Computed values

| Compound | Case | Functional | Remark | Reaction energy without zero-point or thermal corrections [eV] | Reaction free energy at 200 °C with each gas at 1 bar [eV] | Reaction free energy at 300 °C with each gas at 1 bar [eV] | Reaction free energy at 400 °C with each gas at 1 bar [eV] |
|---|---|---|---|---|---|---|---|
| reaction Mo((CH3)3CN)2(N(CH3)2)2(g) → Mo(s) + (CH3)3CNH2(g) + CH3C(CH2)CH3(g) + 2 CH3NCH2(g) + 1/2 H2(g) + 1/2 N2(g) | - | rev-vdW-DF2 | this method missed its lab check, putting depositions too far uphill | 2.43 | -0.84 | -1.45 | -2.06 |
| reaction Ru(C6H6)(chd)(g) + 24 H2O(g) → Ru(s) + 12 CO2(g) + 31 H2(g) | chd: 1,3-cyclohexadiene | r2SCAN+rVV10//rev-vdW-DF2 | this method missed its lab check, putting depositions too far uphill | 12.47 | -2.12 | -4.03 | -6.03 |